Task: estimate the r²SCAN on r²SCAN+rVV10 geometries result for an O atom (in CHO2; bonded to C, and to Si of the surface) of reacted HCOOH (split into CHO2 (on Si) and H (on O)) on dried amorphous SiO2 substrate with exposed, strained silicon sites and 1.4 × 10¹⁴ free OH groups per cm² (coverage 0.69 per nm²) (remark: one small patch, and a learned potential made the glass; the surface is metastable, as it has a lower form; other products may be lower).
Answer: Bader charge of O (ground state) -1.38 e, Bader charge of O (with the core hole, counting its charge) -0.77 e and adsorbate's gain of Bader electrons with the core hole (which overstates the charge transfer) 0.14

Task: estimate the r²SCAN on r²SCAN+rVV10 geometries result for a surface O atom (bonded to 2 Ti and 4 Sr; 2.0 Å below the surface's top heavy atom; one of 16 alike) of bare tetragonal SrTiO3(001), SrO-ended (remark: the real surface's full reconstruction is left out).
Answer: Bader charge of O (ground state) -1.33 e and Bader charge of O (with the core hole, counting its charge) -0.83 e

Q: What does r²SCAN on r²SCAN+rVV10 geometries give for an O atom (in C2H3O2; bonded to C, and to Hf of the surface; one of 2 alike) of reacted acetic acid (split into C2H3O2 (on Hf) and H (on O)) on hydroxylated monoclinic HfO2(-111) surface (2.3 terminal OH/nm², 2.3 bridging OH/nm²) (coverage 0.76 per nm²) (remark: other products may be lower)?
A: The Bader charge of O (ground state) is -1.25 e, the Bader charge of O (with the core hole, counting its charge) is -0.73 e and the adsorbate's gain of Bader electrons with the core hole (which overstates the charge transfer) is 0.19.

Q: What does r2SCAN meta-GGA give for a substitutional antimony impurity at the lanthanum site (SbLa) in A-La2O3 (charge 0, atom: O with 1 Sb at 2.05 Å and 3 La at 2.43 Å, 2.1 Å from the defect)?
A: The Bader charge of O (ground state) is -1.36 e and the change in the Bader charge of O (from the perfect crystal) is 0.00 e.

Q: What does r²SCAN on r²SCAN+rVV10 geometries give for an O atom (bonded to 3 Rh of the surface) of adsorbed atomic O on bare Rh(111) surface (coverage 1.01 per nm²)?
A: The Bader charge of O (ground state) is -0.75 e, the Bader charge of O (with the core hole, counting its charge) is -0.61 e and the adsorbate's gain of Bader electrons with the core hole (which overstates the charge transfer) is 0.87.

Task: estimate the r2SCAN meta-GGA result for F on O's site next to a vacancy of O in HfZrO4 in Pc (polar orthorhombic phase, Hf and Zr in alternate (001) planes, charge +1, on the O site with 2 Hf at 2.12 to 2.24 Å and 2 Zr at 2.15 to 2.26 Å and the O site with 2 Hf at 2.04 to 2.13 Å and 1 Zr at 2.17 Å, atom: O with 2 Hf at 2.11 to 2.15 Å and 2 Zr at 2.18 to 2.23 Å, 2.7 Å from the defect).
Answer: Bader charge of O (ground state) -1.34 e and change in the Bader charge of O (from the perfect crystal) 0.00 e

Q: What does r²SCAN on r²SCAN+rVV10 geometries give for an O atom (bonded to O and Al of the surface; accepting an H bond from O) of adsorbed atomic O on a-Al2O3 with OH coverage of 7.2 nm⁻² (coverage 0.90 per nm²) (remark: one small patch, and a learned potential made the glass; the surface is metastable, as it has a lower form; at best metastable, as a reacted form is lower; a bond of the surface opens; less sure, as electrons probably drifted into a level that the hole pulls down)?
A: The Bader charge of O (with the core hole, counting its charge) is -0.43 e and the adsorbate's gain of Bader electrons with the core hole (which overstates the charge transfer) is 0.68.

Task: estimate the r2SCAN meta-GGA result for a carbon–oxygen defect pair (CB–ON) in BN in F-43m (charge 0, atom: O with 3 B at 1.51 Å, part of the defect).
Answer: Bader charge of O (ground state) -1.60 e

Q: What does r²SCAN on r²SCAN+rVV10 geometries give for a surface O atom (bonded to 3 Zn, and to Hf of the adsorbate; 1.0 Å below the adsorbate-free surface's top heavy atom; one of 2 alike) beside the adsorbed product of the step HfCl3* → HfCl2* + Cl* (earlier: HfCl4 dissociates at its bond to Cl) on clean wurtzite ZnO(10-10) (coverage 0.75 per nm²) (remark: the product may have lower forms)?
A: The Bader charge of O (ground state) is -1.29 e and the Bader charge of O (with the core hole, counting its charge) is -0.81 e.

Task: estimate the r²SCAN on r²SCAN+rVV10 geometries result for an O atom (bonded to H and C) of intact adsorbed HCOOH on bare Co(0001) surface (coverage 1.19 per nm²).
Answer: Bader charge of O (ground state) -1.23 e, Bader charge of O (with the core hole, counting its charge) -0.80 e and adsorbate's gain of Bader electrons with the core hole (which overstates the charge transfer) 0.72

Q: What does r²SCAN on r²SCAN+rVV10 geometries give for an O atom (bonded to C, and to Zr of the surface; accepting an H bond from O) of intact adsorbed hexafluoroacetylacetone (enol) on clean monoclinic ZrO2(-111) surface (coverage 0.75 per nm²) (remark: at best metastable, as a reacted form is lower)?
A: The Bader charge of O (ground state) is -1.26 e, the Bader charge of O (with the core hole, counting its charge) is -0.74 e and the adsorbate's gain of Bader electrons with the core hole (which overstates the charge transfer) is 0.24.

Q: What does r2SCAN meta-GGA give for an additional O atom in a-Al60Ti40 (in one cell, at the most stable site, with nearby atoms Ti 1.96, Ti 1.96, Ti 1.98, Ti 1.99 Å away) (remark: a learned potential made the glass)?
A: The Bader charge of O is -1.36 e, the rough partial volume of O is 6.9 Å³, the change in the cell's magnetic moment on adding O is -1.50 μB and the largest displacement of a host atom (one of Al) is 0.34 Å.